DFT results

| formula | symmetry | system | method | calculated electronic band gap [eV] |
|---|---|---|---|---|
| rhombohedral NaLaIn2I6 | R3, rhombohedral | - | HSE06 hybrid DFT | 3.38 |
| monoclinic MgAg2GeSSe3 | Cm, monoclinic | using the MgAg2SiSSe3 cell parameters | HSE06 hybrid DFT | 1.38 |
| orthorhombic CsMgAgSe2 | Cmme, orthorhombic | - | DFT (PBEsol) | 2.16 |
| tetragonal MgFeNi2C | P4/mmm, tetragonal | -0.5% uniaxial deformation along [100] | DFT-LDA | 0.00 |
| orthorhombic dicadmium stannate | - | +2.4% biaxial (100) strain at constant perpendicular cell length | DD-r2SCANH | 2.59 |
| rhombohedral Cs2PbSe2O8 | R-3m, rhombohedral | - | GW (G0W0 from r2SCAN) | 6.11 |
| tetragonal Au2SnCuIn2 | P-4m2, tetragonal | - | r2SCAN-L | 0.00 |
| orthorhombic TaTi2MoCo2 | Fmm2, orthorhombic | - | r2SCAN+rVV10 | 0.00 |